{"formula": "orthorhombic ordered In₀.₆Ga₀.₄As", "sg": "Imm2, orthorhombic", "xc": "DFT-PBEsol", "bulk elastic modulus [GPa]": 60}
{"formula": "tetragonal ZrTi₂AlIn₂", "sg": "I4/mmm, tetragonal", "xc": "DFT-PBEsol", "bulk elastic modulus [GPa]": 110}
{"formula": "hexagonal NbPtZn", "sg": "P6̄m2, hexagonal", "xc": "DFT-PBEsol", "bulk elastic modulus [GPa]": 214}
{"formula": "trigonal BaIn₂H₂", "sg": "P3̄m1, trigonal", "xc": "DFT-PBEsol", "bulk elastic modulus [GPa]": 38}
{"formula": "cubic Ti₂TaGe", "sg": "Fm3̄m, cubic", "xc": "DFT-PBEsol", "bulk elastic modulus [GPa]": 160}
{"formula": "rhombohedral Lu₄Al₃N₇", "sg": "R3m, rhombohedral", "xc": "DFT (r2SCAN)", "bulk elastic modulus [GPa]": 210}
{"formula": "orthorhombic CrRu₅", "sg": "Cmmm, orthorhombic", "xc": "DFT (r2SCAN)", "bulk elastic modulus [GPa]": 321}
{"formula": "tetragonal LiPbAs", "sg": "P4/nmm, tetragonal", "xc": "PET-OMAD-S+D3(BJ) (machine-learned potential)", "bulk elastic modulus [GPa]": 49}
{"formula": "tetragonal ordered NaBa₀.₅Sr₀.₅As", "sg": "P4̄m2, tetragonal", "xc": "N12", "bulk elastic modulus [GPa]": 28}
{"formula": "AgAuCuZn", "sg": "Pmmm", "xc": "DFT-PBEsol", "bulk elastic modulus [GPa]": 142}
{"formula": "orthorhombic Mn₂CoRu₃Sn₂", "sg": "Fmmm, orthorhombic", "xc": "DFT-PBEsol", "bulk elastic modulus [GPa]": 210}
{"formula": "hexagonal FrLuS₂", "sg": "P6₃/mmc, hexagonal", "xc": "PET-MAD-S 1.6 (machine-learned potential)", "bulk elastic modulus [GPa]": 44}
{"formula": "trigonal SnPbSi", "sg": "P3̄m1, trigonal", "xc": "MACE-MPA-0 (machine-learned potential)", "bulk elastic modulus [GPa]": 41}
{"formula": "cubic CoGe₂", "sg": "Fm3̄m, cubic", "xc": "DFT-PBEsol", "bulk elastic modulus [GPa]": 143}
{"formula": "tetragonal ScZrIn₆", "sg": "P4/mmm, tetragonal", "xc": "PET-MAD-S 1.6 (machine-learned potential)", "bulk elastic modulus [GPa]": 64}
{"formula": "monoclinic Sr₃Ag₂PdZn₃Ga₃", "sg": "Cm, monoclinic", "xc": "DFT-PBEsol", "remark": "doubtful: it relaxed to a cell whose proportions differ from the given one's by over 8%", "bulk elastic modulus [GPa]": 50}
{"formula": "tetragonal NbVMo₂", "sg": "P4/mmm, tetragonal", "xc": "MACE-MPA-0 (machine-learned potential)", "bulk elastic modulus [GPa]": 242}
{"formula": "rhombohedral SrSnSe₂", "sg": "R3̄m, rhombohedral", "xc": "PET-OMAD-S (machine-learned potential)", "bulk elastic modulus [GPa]": 48}
{"formula": "orthorhombic ordered Ta₀.₇₅Nb₀.₂₅Pt", "sg": "Fmm2, orthorhombic", "xc": "DFT-PBEsol", "bulk elastic modulus [GPa]": 266}
{"formula": "tetragonal RuPt₂AgAl₂", "sg": "P4̄m2, tetragonal", "xc": "hybrid DFT (HSE06)", "bulk elastic modulus [GPa]": 153}
{"formula": "orthorhombic NiAsSe", "sg": "Pmn2₁, orthorhombic", "xc": "SevenNet-0 (machine-learned potential)", "bulk elastic modulus [GPa]": 87}
{"formula": "tetragonal WPd₃In₂", "sg": "P4/mmm, tetragonal", "xc": "PET-OMat-S (machine-learned potential)", "bulk elastic modulus [GPa]": 143}
{"formula": "Mg4InGaSb2N8", "sg": "Pm", "xc": "DFT-PBEsol", "bulk elastic modulus [GPa]": 131}
{"formula": "orthorhombic ordered Cd₀.₂Mg₀.₈S₀.₄Se₀.₆", "sg": "Imm2, orthorhombic", "xc": "DFT-PBEsol", "bulk elastic modulus [GPa]": 52}